DFT results

Task: estimate the HSE06 result for a (100) film of V2Al3 (about 9 Å thick ({310} on the underlying cubic axes)).
Answer: workfunction 3.90 eV

Q: What does PBEsol give for V_Ca^0 in a sheet of CaMnCl6 (supercell of 32 atoms)?
A: The workfunction is 7.38 eV.

Q: What does LDA give for a (11-20) film of FePt2Au (about 8 Å thick, with Li for the outermost Au)?
A: The workfunction is 4.44 eV.

Q: What does BEEF-vdW give for HfPd5In4(110) surface in P4/mmm (9.4 Å thick)?
A: The workfunction is 4.52 eV.

Task: estimate the SG4 result for BaSr2Mg2In2(11-20) surface in R-3m (13.0 Å thick).
Answer: workfunction 3.03 eV

Q: What does LDA give for a 2D form of ZrV2Te6 in C2/m (2-layer-thick film)?
A: The workfunction is 5.13 eV.

Q: What does WC give for YPtAg2(100) surface in I4/mmm (6.0 Å thick)?
A: The workfunction is 3.79 eV.

Task: estimate the LDA result for a (010) slab of TiRh2 (around 12 angstroms thick, outermost titanium swapped out for tantalum).
Answer: workfunction 5.18 eV

Task: estimate the PBEsol result for V7Fe6(10-11) surface in R-3m (4.0 Å thick) (remark: doubtful).
Answer: workfunction 4.33 eV

Task: estimate the LDA result for the (110) surface of Ti2WAl in P4/mmm (11.4 Å film).
Answer: workfunction 4.74 eV

Task: estimate the PBEsol result for Ca2RuRhO6(110) surface in C2/m (8.9 Å thick) (remark: doubtful).
Answer: workfunction 4.76 eV

Task: estimate the vdW-DF-cx result for a (11-20) film of TaTiSi2 (about 7 Å thick ({110} on the underlying cubic axes)).
Answer: workfunction 4.65 eV

Q: What does optPBE-vdW give for La6IrCo(10-10) surface in R-3 (7.8 Å thick)?
A: The workfunction is 2.90 eV.

Task: estimate the AM05 result for the (100) surface of LaRhPdSi2 in I-4m2 (6.2 Å film).
Answer: workfunction 3.48 eV

Task: estimate the SOGGA result for a sheet of NbSn3S8.
Answer: workfunction 5.66 eV

Task: estimate the r²SCAN+SOC result for Ba5CaMg4(101) surface in P4/mmm (12.7 Å thick).
Answer: workfunction 2.67 eV